Calculations on one impact of a neutral 50 eV Ar atom on chlorinated m-HfO2(-111) with 2.3 terminal Cl and 6.9 bridging Cl per nm² (incident along the normal, on a line that passes 0.48 Å from Cl 1.1 Å above the top and 1.72 Å from Hf 0.6 Å below the top, slab at 0 K, at the moment of the greatest force on the projectile) with r²SCAN+rVV10 on r²SCAN geometries (remark: not checked against measurements; one trajectory, not a mean) yield a potential energy relative to the slab at rest and the projectile at infinity of 21.88 eV.